Computed values

Compound, Space group, System, Theory, Remark, Result
In5NP2As2, Cm, "(010) surface, 8.2 Å film", HSE06, -, calculated smallest direct gap 1.530 eV
SnGaMg4, -, "film, in (101) orientation,, ≈11-Å-thick layer, film plane {111} in the underlying cubic frame, outermost Mg exchanged for Cd", MS1, doubtful, electronic density of states near the Fermi level (within about 0.2 eV) 0.408 states/eV per atom
orthorhombic BiRhCa (010) surface, No. 62, 7.0 Å thick, rev-vdW-DF2, doubtful: it includes the strain energy of another functional's geometry, specific surface energy 0.96 J/m²
monoclinic Ni8Ir2Fe (110) surface, No. 12, 10.3 Å thick, HISS, doubtful: it includes the strain energy of another functional's geometry, specific surface energy 1.64 J/m²
hexagonal AlAgZr (11-20) surface, No. 187, 11.2 Å thick, r2SCAN, -, work function φ 4.28 eV
Fe2Pt, -, "(001) film, about 11 Å thick", PBEsol, -, magnetic moment 1.97 μB per atom
cubic Al2V3C, No. 213, "B(C) defect, sublattice concentration 1/4", HSE06, -, electronic density of states near the Fermi level (within about 0.4 eV) 0.359 states/eV per atom
Au14CuIn, Amm2, "neutral Au vacancy (site 1 of 7), 32-atom cell", r2SCAN, -, mean outward relaxation of the nearest neighbours around the defect -0.057 Å; greatest distance moved by any host atom 0.087 Å
La5CS4, -, "film, in (110) orientation,, thickness ≈ 13 Å, indexed as {210} in the underlying cubic cell", HSE06, -, electronic density of states near the Fermi level (within about 0.2 eV) 0.334 states/eV per atom
monoclinic NbZr5C6, No. 12, -, r2SCAN+rVV10, -, electronic density of states near the Fermi level (within about 0.4 eV) 0.197 states/eV per atom
Ag3Sn4, P-1, -, LDA, -, electronic density of states near the Fermi level (within about 0.4 eV) 0.380 states/eV per atom
celestine (strontium sulphate), No. 62, "(001) surface, 3.4 Å thick", PBEsol, -, calculated smallest direct gap 4.620 eV